MnNi3, (111) film, about 8 Å thick by PBEsol → DOS within ~0.2 eV of EF 1.161 states/eV per atom, near-EF spin polarization -19.35 %, maximum atom-resolved spin moment 3.420 μ_B
Ca2Cd2AlAs (P-6, hexagonal), Pb substitutional on As (PbAs) (next to 3 Ca and 6 Cd), on 1 of 6 sublattice sites by PET-OMAD-S (machine-learned potential) → substitution energy 0.71 eV
ordered AlP0.5As0.5(11-20) (P3m1, trigonal), film thickness 7.9 Å by PET-MAD-S 1.6 (machine-learned potential) → specific surface energy 0.81 J/m2
VNbSe4 (P2/m) by MACE-MPA-0 (machine-learned potential) (remark: doubtful: it includes the strain energy of another functional's geometry) → ΔEf -0.72 eV/atom